Relaxed structures from a DFT study of Al on Zn's site next to interstitial H in ZnSe (F-43m)

They can include metastable forms, forms that only their symmetry keeps from distorting, and reference structures, such as a clean host or a free molecule. Many lattices were held, and may come from another functional. Learned potentials proposed many of the starting structures, and made any amorphous part.

A supercell with the defect (1 Al, 1 H, 108 Se and 107 Zn atoms), relaxed in r2SCAN:
217
Lattice="0 16.9995 0 -16.9995 0 0 0 0 16.9995" pbc="T T T"
Zn -11.335 -0.001 0
Zn -5.658 0.01 0.005
Zn -14.173 2.826 0.005
Zn -8.499 2.832 -0.001
Zn -2.842 2.826 0.006
Zn -11.334 5.665 -0.001
Zn -0.001 5.665 0
Zn -14.167 8.5 -0.001
Zn -16.989 11.341 0.005
Zn -14.173 14.157 0.006
Se -15.589 1.41 1.423
Se -9.92 1.419 1.414
Se -4.236 1.401 1.431
Se -12.751 4.248 1.415
Se -7.082 4.249 1.416
Se -1.419 4.249 1.415
Se -15.58 7.08 1.414
Se -9.917 7.083 1.413
Se -4.252 7.082 1.416
Se -12.75 9.917 1.416
Se -7.088 9.912 1.414
Se -1.412 9.903 1.402
Se -9.917 12.747 1.416
Se -4.255 12.744 1.412
Se -15.598 12.764 1.432
Se -12.75 15.58 1.415
Se -7.097 15.588 1.402
Se -1.427 15.572 1.393
Zn -8.508 0 2.831
Zn -11.338 2.834 2.836
Zn -5.655 2.828 2.823
Zn -0.004 2.835 2.837
Zn -14.165 5.661 2.836
Zn -8.502 5.665 2.831
Zn -2.837 5.662 2.832
Zn -11.335 8.497 2.831
Zn -5.681 8.49 2.833
Zn 0.001 8.492 2.831
Zn -14.171 11.345 2.823
Zn -8.509 11.318 2.833
Zn -2.881 11.264 2.797
Zn -5.735 14.118 2.797
Zn -11.338 14.162 2.832
Zn -14.164 16.995 2.837
Zn -0.049 14.189 2.88
Zn -2.811 16.95 2.88
Se -7.097 1.431 4.245
Se -9.921 4.253 4.249
Se -12.746 7.079 4.249
Se -1.415 7.078 4.248
Se -15.568 9.902 4.245
Se -1.401 12.611 4.234
Se -9.921 15.584 4.248
Se -4.388 15.598 4.234
Se -12.75 1.418 4.252
Se -1.427 1.439 4.26
Se -15.581 4.249 4.252
Se -4.258 4.253 4.25
Se -7.089 7.079 4.253
Se -9.92 9.91 4.253
Se -4.267 9.898 4.257
Se -12.746 12.741 4.251
Se -7.102 12.732 4.257
Se -15.56 15.572 4.26
H -1.534 15.467 4.368
Al -2.471 14.528 5.305
Zn -0.046 16.953 5.645
Zn -11.336 0.001 5.67
Zn -5.735 0.033 5.714
Zn -14.171 2.828 5.675
Zn -8.509 2.842 5.67
Zn -2.836 2.85 5.67
Zn -11.326 5.673 5.67
Zn -5.668 5.666 5.667
Zn 0.001 5.663 5.67
Zn -14.158 8.49 5.67
Zn -8.475 8.524 5.67
Zn -2.83 8.491 5.664
Zn -16.966 11.264 5.714
Zn -11.333 11.331 5.667
Zn -5.586 11.413 5.679
Zn -14.149 14.162 5.671
Zn -8.509 14.169 5.664
Se -4.08 12.919 6.914
Se -15.597 1.402 7.069
Se -9.917 1.417 7.086
Se -4.255 1.421 7.088
Se -12.747 4.252 7.082
Se -7.086 4.252 7.085
Se -1.417 4.253 7.09
Se -15.582 7.082 7.086
Se -9.901 7.098 7.079
Se -4.251 7.082 7.084
Se -12.747 9.913 7.085
Se -1.424 9.897 7.101
Se -7.038 9.961 7.063
Se -15.578 12.744 7.089
Se -9.917 12.748 7.084
Se -12.746 15.583 7.09
Se -7.102 15.575 7.101
Se -1.401 15.598 7.222
Zn -2.846 11.411 8.42
Zn -5.588 14.154 8.42
Zn -14.172 0.01 8.491
Zn -8.512 0.001 8.515
Zn -16.99 2.827 8.491
Zn -11.332 2.836 8.501
Zn -5.674 2.84 8.506
Zn -14.163 5.667 8.501
Zn -8.496 5.677 8.501
Zn -2.835 5.669 8.502
Zn -11.323 8.503 8.501
Zn -5.659 8.522 8.492
Zn 0.001 8.487 8.515
Zn -14.159 11.325 8.506
Zn -8.478 11.341 8.492
Zn -11.331 14.164 8.502
Zn -2.881 0.034 8.569
Zn -16.966 14.118 8.569
Se -12.75 1.418 9.916
Se -7.088 1.419 9.921
Se -1.412 1.431 9.93
Se -15.582 4.25 9.916
Se -9.914 4.256 9.915
Se -4.251 4.251 9.919
Se -12.743 7.085 9.915
Se -7.073 7.098 9.907
Se -1.42 7.08 9.923
Se -15.58 9.911 9.921
Se -9.902 9.926 9.908
Se -4.231 9.962 9.871
Se -12.748 12.748 9.919
Se -1.425 12.732 9.936
Se -7.037 12.768 9.871
Se -15.568 15.587 9.93
Se -9.92 15.58 9.924
Se -4.267 15.575 9.936
Zn -11.334 0.002 11.336
Zn -5.68 0.001 11.345
Zn 0 0 11.339
Zn -14.164 2.836 11.334
Zn -8.502 2.839 11.334
Zn -2.835 2.842 11.344
Zn -11.332 5.667 11.336
Zn -5.665 5.676 11.331
Zn 0.002 5.665 11.336
Zn -14.16 8.498 11.334
Zn -8.495 8.504 11.327
Zn -2.84 8.526 11.305
Zn -11.323 11.334 11.331
Zn -5.658 11.342 11.312
Zn 0.001 11.319 11.345
Zn -14.157 14.164 11.344
Zn -8.473 14.159 11.305
Zn -2.831 14.168 11.346
Se -12.748 4.251 12.749
Se -7.081 4.256 12.747
Se -9.911 7.088 12.745
Se -4.246 7.099 12.734
Se -12.743 9.918 12.747
Se -7.073 9.926 12.735
Se -9.9 12.753 12.734
Se -15.581 1.419 12.752
Se -9.917 1.42 12.75
Se -4.252 1.417 12.751
Se -1.415 4.253 12.755
Se -15.579 7.082 12.75
Se -1.42 9.909 12.753
Se -15.582 12.747 12.751
Se -4.251 12.748 12.751
Se -12.746 15.584 12.754
Se -7.09 15.579 12.753
Se -1.415 15.584 12.755
Zn -14.167 -0.001 14.171
Zn -8.503 0.002 14.17
Zn -2.835 0.001 14.171
Zn -11.336 2.835 14.167
Zn -5.667 2.839 14.165
Zn -0.001 2.832 14.171
Zn -14.164 5.663 14.167
Zn -8.5 5.669 14.165
Zn -2.84 5.674 14.157
Zn -16.998 8.497 14.17
Zn -11.33 8.499 14.165
Zn -5.669 8.503 14.157
Zn -14.16 11.332 14.165
Zn -8.496 11.331 14.157
Zn -2.837 11.33 14.163
Zn -11.325 14.159 14.157
Zn -5.669 14.162 14.164
Zn 0.001 14.164 14.171
Se -12.751 1.418 15.584
Se -7.082 1.417 15.583
Se -1.419 1.418 15.584
Se -15.582 4.248 15.584
Se -9.916 4.251 15.581
Se -4.249 4.252 15.581
Se -12.748 7.083 15.581
Se -7.081 7.086 15.577
Se -1.416 7.078 15.579
Se -15.582 9.917 15.583
Se -9.913 9.918 15.576
Se -4.252 9.913 15.581
Se -7.086 12.748 15.581
Se -1.417 12.742 15.579
Se -12.747 12.751 15.581
Se -15.581 15.58 15.584
Se -9.922 15.584 15.579
Se -4.257 15.582 15.58
Zn -5.669 5.666 16.997
Zn -8.502 8.497 16.993
Zn -2.834 8.49 16.991
Zn -11.333 11.33 16.997
Zn -5.674 11.325 16.995
Zn -8.51 14.165 16.991
Zn -2.837 14.162 16.984
Zn -0.004 16.995 16.997
